the reaction cyclo[C(CHCH3)CHCHCHCH]* + O* → cyclo[C(CHCH2)CHCHCHCH]* + OH* on Ru(0001)
functional: RPBE//rev-vdW-DF2
activation barrier from the separately adsorbed reactants: 1.60 eV